ScTaInC [P-6m2, No. 187] by PET-OMAD-S (machine-learned potential) => polycrystalline shear modulus in the Voigt-Reuss-Hill approximation 72.88 GPa, Hill Young's modulus E_H 181.8 GPa, elastic tensor component C11 221.3 GPa, elastic tensor component C12 63.10 GPa, elastic tensor component C13 70.23 GPa, elastic tensor component C33 227.8 GPa